crystal  space group  case  method  result  experiment
AgCu4CoSn2  R3m, rhombohedral  -  DFT (PBEsol)  crystal density 9.552 g cm⁻³; average nearest-neighbor distance ⟨dNN⟩ 2.558 angstrom; unit-cell parameter a 4.321 angstrom; cell length c 21.24 angstrom; average distance from the Co site to its 8 nearest neighbors 2.588 angstrom  -
HfZr4O10  I4/mmm, tetragonal  -  SCAN  theoretical direct gap Eg,dir 4.008 eV  -
tetragonal bismuth(III) oxychloride  -  +2% strain along [001], no Poisson relaxation  r2SCAN+D4  theoretical band-gap energy 3.00 eV  BiOCl (P4/nmm): band gap 3.21 eV (undoped)
MgCd2SnO4  Amm2, orthorhombic  +1% uniaxial strain parallel to [010]  HSE06@PBE  theoretical band-gap energy 1.21 eV  -
LiInTe2 (lithium indium ditelluride)  R-3m, rhombohedral  -  MACE-MPA-0 (machine-learned potential)  volume per atom 27.6 A^3/atom  -
PbMgSeTe  P3m1, trigonal  -  DFT-LDA  volume per atom 33.3 A^3/atom  -
Au2PdPbO4  I-4m2, tetragonal  -  DFT (PBEsol)  crystal density 11.55 g cm⁻³; average nearest-neighbor distance ⟨dNN⟩ 2.167 angstrom; unit-cell parameter a 4.449 angstrom; cell length c 11.21 angstrom; average distance from the Au site to its 4 nearest neighbors 2.301 angstrom  -
GeBi2Sb2Te7  P-3m1, trigonal  biaxial ε∥ = +3%, (0001) plane  rev-vdW-DF2  volume per atom 33.5 A^3/atom  -